Computed values

MgCd2S3 (space group Cmc2_1) | r2SCAN meta-GGA (remark: without LO-TO splitting) | maximum zone-center phonon frequency (no LO-TO splitting): 341 cm^-1
CsFe(HPO4)F2 (space group C2221) | r2SCAN+U and HSE06 | largest longitudinal piezoelectric stress constant: 0.01 C/m² | longitudinal d_max: 0.1 pC/N | absolute hydrostatic piezoelectric constant d_h: 0.0 pC/N | largest longitudinal piezoelectric voltage constant: 0.8 mV m/N | highest electromechanical coupling constant K² (thickness mode): 0.0 % | maximum thickness-shear-mode (TSM) coupling coefficient k²: 0.1 %
Zn2Pt3O8 (space group C2/m) | r2SCAN meta-GGA | high-frequency dielectric constant ε_∞: 6.37 | ionic part of the relative permittivity: 4.76 | refractive index n: 2.52 | birefringence magnitude: 0.532 | reflectivity below the band gap: 0.187 | electronic dipole polarizability: 23.0 Å³ per formula unit
Na3Ni(CO3)(PO4) (sodium nickel carbonophosphate) (space group P2_1/m) | r2SCAN+U and HSE06 | frequency of the most intense IR-active phonon: 1551 cm^-1 | band strength A of the most intense IR absorption: 1192 km/mol | infrared intensity sum: 6810 km/mol | maximum polar LO phonon wavenumber: 1608 cm^-1
La3ZnAlS7 (space group P6_3), electrons | r2SCAN + SOC | absolute Seebeck coefficient S(T = 600 K) at doping level N = 1e+18 cm⁻³: -656 uV/K | absolute Seebeck coefficient S(T = 600 K) at doping level N = 1e+19 cm⁻³: -458 uV/K | absolute Seebeck coefficient S(T = 600 K) at doping level N = 1e+20 cm⁻³: -261 uV/K | absolute Seebeck coefficient S(T = 600 K) at doping level N = 1e+21 cm⁻³: -84 uV/K
SrZnGe2O6 (space group C2/c) | r2SCAN meta-GGA (remark: has imaginary modes; without LO-TO splitting) | maximum zone-center phonon frequency (no LO-TO splitting): 870 cm^-1
Ba2Sn2S5 (space group C2/m) | r2SCAN+rVV10 (remark: has imaginary modes; without LO-TO splitting) | maximum zone-center phonon frequency (no LO-TO splitting): 331 cm^-1
Sr2LaFe3O9 (space group P-3m1) | HSE06 hybrid DFT | high-frequency dielectric constant ε_∞: 14.6 | refractive index n: 3.82 | birefringence magnitude: 0.990 | reflectivity below the band gap: 0.342 | electronic dipole polarizability: 34.1 Å³ per formula unit
Ca2ZnAsP (space group Cmc2_1) | r2SCAN meta-GGA (remark: signs depend on the cell's orientation) | e15: -0.02 C/m² | e24: -0.41 C/m² | e31: 0.05 C/m² | e32: -0.59 C/m² | e33: 0.70 C/m²
langasite-type CNGS | r2SCAN meta-GGA | rms displacement of Si along c at 298 K: 0.075 Å | r.m.s. amplitude of thermal vibration of Si transverse to the c-axis at T = 298 K: 0.082 Å | rms displacement of O along c at 298 K: 0.096 Å | r.m.s. amplitude of thermal vibration of O transverse to the c-axis at T = 298 K: 0.109 Å
Ga2SiSe (space group I-42d) | r2SCAN meta-GGA | Δa/a (%) per 1% ΔV/V: 0.34 | linear strain along c (%) per 1% increase in volume: 0.32
PrAuGe (space group P6_3mc) | HSE06 hybrid DFT | undoped Seebeck coefficient at room temperature: -10 uV/K | undoped Seebeck coefficient at 600 K: -13 uV/K | undoped Seebeck coefficient at 900 K: -12 uV/K
HfZrTiNi3PdAs4 (space group Pm), electrons | r2SCAN + SOC (remark: The undoped crystal's own electrons and holes change the coefficient by 10 μV/K or more up to 10²¹ per cm³ at 300 K, up to 10²¹ at 600 K and up to 10²¹ at 900 K, and the second set's often at heavier doping and lower temperature too. Those values hang on the overlap, and on giving electrons and holes the same relaxation time. r2SCAN can close a real gap. HSE06 gives these bands no gap) | absolute Seebeck coefficient S(T = 900 K) at doping level N = 1e+18 cm⁻³: -13 uV/K | absolute Seebeck coefficient S(T = 900 K) at doping level N = 1e+19 cm⁻³: -14 uV/K | absolute Seebeck coefficient S(T = 900 K) at doping level N = 1e+20 cm⁻³: -18 uV/K | absolute Seebeck coefficient S(T = 900 K) at doping level N = 1e+21 cm⁻³: -54 uV/K
Rb5NpO5 (space group C2/m) | r2SCAN+rVV10 | enthalpy of formation: -2.12 eV/atom
Ga2GeO4 (space group Ama2), holes | r2SCAN + SOC | absolute Seebeck coefficient S(T = 600 K) at doping level N = 1e+18 cm⁻³: 776 uV/K | absolute Seebeck coefficient S(T = 600 K) at doping level N = 1e+19 cm⁻³: 578 uV/K | absolute Seebeck coefficient S(T = 600 K) at doping level N = 1e+20 cm⁻³: 380 uV/K | absolute Seebeck coefficient S(T = 600 K) at doping level N = 1e+21 cm⁻³: 184 uV/K
CuBSe2 (space group C2/m), holes | r2SCAN + SOC (remark: The undoped crystal's own electrons and holes change the coefficient by 10 μV/K or more up to 10²¹ per cm³ at 300 K, up to 10²¹ at 600 K and up to 10²¹ at 900 K, and the second set's often at heavier doping and lower temperature too. Those values hang on the overlap, and on giving electrons and holes the same relaxation time. r2SCAN can close a real gap) | absolute Seebeck coefficient S(T = 600 K) at doping level N = 1e+18 cm⁻³: 15 uV/K | absolute Seebeck coefficient S(T = 600 K) at doping level N = 1e+19 cm⁻³: 15 uV/K | absolute Seebeck coefficient S(T = 600 K) at doping level N = 1e+20 cm⁻³: 17 uV/K | absolute Seebeck coefficient S(T = 600 K) at doping level N = 1e+21 cm⁻³: 22 uV/K